First-principles data

Q: What does DD-PBE0 on HSE06 geometries give for a substitutional Ag atom in diamond (carbon) (charge +1, spin 1, about C3v symmetry, nucleus: C with 4 C at 1.53 to 1.56 Å, 2.55 Å from the atom with the most spin, mean of 3 alike)?
A: The A_iso(¹³C) is 5.73 MHz, the dipolar part of the ¹³C hyperfine interaction, (A∥ − A_iso)/2 is -0.55 MHz and the atomic spin population (Voronoi partitioning) is 0.016 electrons.

Task: estimate the HSE06 result for P on Si's site next to a vacancy of C in 3C-SiC [F-43m] (3C polytype, charge 0, spin 1/2, about Cs symmetry, nucleus: C with 4 Si at 1.87 to 1.88 Å, 1.87 Å from the atom with the most spin).
Answer: A_iso(¹³C) 38.1 MHz, dipolar part of the ¹³C hyperfine interaction, (A∥ − A_iso)/2 3.45 MHz, atomic spin population (Voronoi partitioning) 0.042 electrons, integrated s spin density inside the atomic PAW sphere 0.006 electrons and Np↑ − Np↓ in the atom's PAW sphere 0.016 electrons